With revPBE, we obtain for a sheet of MoWS4 (remark: doubtful: it includes the strain energy of another functional's geometry) an E$_{mix}$ (reference: WS$_2$ and MoS$_2$ sheets of the same type) of -2.147 meV/atom.
With GFN1-xTB (tight binding), we obtain for a free-standing 2D crystal of ordered Mo$_{0.75}$W$_{0.25}$S$_2$ (remark: doubtful: the cell and its end members may not have kept one structure) an E$_{mix}$ (reference: WS$_2$ and MoS$_2$ sheets of the same type) of -3.984 meV/atom.